crystal  space group  method  result
indium(I) bromide  Pm3̄m, cubic  GGA-PBEsol  Hill shear modulus 8.93 GPa; E_VRH 24.21 GPa; elastic tensor component C11 39.14 GPa; elastic tensor component C12 22.34 GPa; elastic tensor component C44 9.31 GPa
ZrGe₃Si₂N₈  Pm, monoclinic  MACE-MPA-0 (machine-learned potential)  Hill shear modulus 41.79 GPa; E_VRH 115.0 GPa; Poisson's ratio (Voigt–Reuss–Hill average) 0.375; longitudinal wave speed c_L in a polycrystal 6.873 km/s; S-wave velocity of the polycrystalline material 3.070 km/s; Debye temperature Θ_D from the average sound velocity 441.2 K